Computed values

ordered Ba$_{0.5}$Sr$_{0.5}$As$_2$ (space group Pm, no. 6) | r2SCAN+rVV10 | position of the reflectivity dip 580 nm | reflectance R(λ$_{dip}$) 34 %
C$_4$H$_8$Br$_2$O$_2$Zn (space group P2$_1$/c, no. 14) | r2SCAN+rVV10 | minimum hydrogen–carbon bond distance d$_{min}$ 1.09 Å | minimum carbon–oxygen bond distance d$_{min}$ 1.45 Å | minimum zinc–oxygen bond distance d$_{min}$ 2.04 Å | minimum zinc–bromine bond distance d$_{min}$ 2.31 Å